Calculated properties

crystal, symmetry, theory, result
NaScSeS, R3m, r²SCAN, effective mass of conduction electrons within the a–b plane 0.63 mₑ; electron effective mass along c 1.1 mₑ
Sr₃Mg₆In₅, Immm, r²SCAN, "lightness in the CIE L*a*b* color space 86; CIELAB a* 0.00; CIELAB b* (+ yellow, − blue) 2; colour coordinate C* (CIELAB) 2"
Co₃Ge₂Si, P1, r²SCAN, avg. Bader vol. (Co) 10.9 Å³; avg. Bader vol. (Ge) 12.5 Å³; avg. Bader vol. (Si) 11.2 Å³
SrMnCl₆, C2/c, HSE06, largest absolute integrated magnetization in any Mn atomic sphere 3.16 μ_B